crystal & symmetry & system & method & remark & result \\
\hline
gaseous Ge(hmds) & - & name: (bis(trimethylsilyl)amido)germanium & ωB97M-V//ωB97X-D3(BJ) & - & cation relaxation energy (E$_{relaxed}$ − E$_{neutral}$ geometry) -0.42 eV; change in anion energy upon geometry optimization from the neutral structure -0.34 eV \\
gas-phase reaction As(SH)3 → As(SH)2 + SH & - & - & a collision-limit estimate on ωB97M-V//PBE0-D3(BJ) & not checked against measurements & log10 of the upper-bound first-order rate constant (s⁻¹) in the high-pressure limit at 200 °C -8.1; log10 of the upper-bound first-order rate constant (s⁻¹) in the high-pressure limit at 300 °C -3.6; log10 of the upper-bound first-order rate constant (s⁻¹) in the high-pressure limit at 400 °C -0.4 \\
alpha-quartz SiO2 & P3221 & Sb on Si's site, charge 0, spin 1/2, about C1 symmetry, nucleus: O with 2 Si at 1.62 to 1.63 Å, 3.32 Å from the atom with the most spin & HSE06 hybrid DFT & - & p contribution to the site's PAW-sphere spin magnetisation 0.006 electrons \\
dissociation step H$_{2}$(a) → 2 H(a) over Ru(0001) with an adlayer of 3.9 C$_{2}$H$_{5}$ per nm² & - & 1.02 nm² cell & rev-vdW-DF2 & - & r‡(H–H), breaking bond 1.09 Å; absolute value of the transition-state imaginary frequency, frozen slab 582 cm⁻¹; net charge on the adsorbate at the saddle point (Bader partitioning) -0.14 e; ΔZPE‡ (forward) -0.06 eV \\